Calculated properties

Ni4ZrSc2Ge4 (Immm) by r2SCAN → mean imaginary part of the interband dielectric function from 800 to 2500 nm 28
Sn2Zr3HfC2 (P3m1) by r2SCAN → mean imaginary part of the interband dielectric function from 800 to 2500 nm 22
Sn2Ni2La3 (Immm) by r2SCAN → mean imaginary part of the interband dielectric function from 800 to 2500 nm 29
Ti4IrZn (C2/m) by r2SCAN → mean imaginary part of the interband dielectric function from 800 to 2500 nm 39
Co2Hf4AsP (Pm) by r2SCAN → mean imaginary part of the interband dielectric function from 800 to 2500 nm 30
Sn4RhNiSr2 (Amm2) by r2SCAN → mean imaginary part of the interband dielectric function from 800 to 2500 nm 22
PdNiSc2 (P4/mmm) by r2SCAN → mean imaginary part of the interband dielectric function from 800 to 2500 nm 9.5
Pd2Pt8Ge (C2/m) by r2SCAN → mean imaginary part of the interband dielectric function from 800 to 2500 nm 81
In3ZnRh4 (P4/mmm) by r2SCAN → mean imaginary part of the interband dielectric function from 800 to 2500 nm 23
InGa2Se4 (P-42m) by r2SCAN+rVV10 → mean imaginary part of the interband dielectric function from 800 to 2500 nm 2.1
CuNi5Ti4 (P4/mmm) by r2SCAN → mean imaginary part of the interband dielectric function from 800 to 2500 nm 39
PtNb6C4 (Cmcm) by r2SCAN → mean imaginary part of the interband dielectric function from 800 to 2500 nm 47
CeSbN (P4/nmm) by r2SCAN → mean imaginary part of the interband dielectric function from 800 to 2500 nm 33
NiAcSbH (P3m1) by r2SCAN → mean imaginary part of the interband dielectric function from 800 to 2500 nm 11
Ga2BaSi2 (Pnma) by r2SCAN → mean imaginary part of the interband dielectric function from 800 to 2500 nm 11
ZnWTi2 (P4/mmm) by r2SCAN → mean imaginary part of the interband dielectric function from 800 to 2500 nm 33
Ga3CuZr2 (P63/mmc) by r2SCAN → mean imaginary part of the interband dielectric function from 800 to 2500 nm 34
Y2B3C (Pmm2) by r2SCAN → mean imaginary part of the interband dielectric function from 800 to 2500 nm 12
La2MgCBi (P4/mmm) by r2SCAN+rVV10 → mean imaginary part of the interband dielectric function from 800 to 2500 nm 11
YRuIrGa2 (I-4m2) by r2SCAN → mean imaginary part of the interband dielectric function from 800 to 2500 nm 46
Pd5Ca4Ba (P4/mmm) by r2SCAN → mean imaginary part of the interband dielectric function from 800 to 2500 nm 39
InPr2Ge2 (P4/mbm) by r2SCAN → mean imaginary part of the interband dielectric function from 800 to 2500 nm 25
PdHf4C3 (R-3m) by r2SCAN → mean imaginary part of the interband dielectric function from 800 to 2500 nm 33
PtIrB (Fdd2) by r2SCAN → mean imaginary part of the interband dielectric function from 800 to 2500 nm 51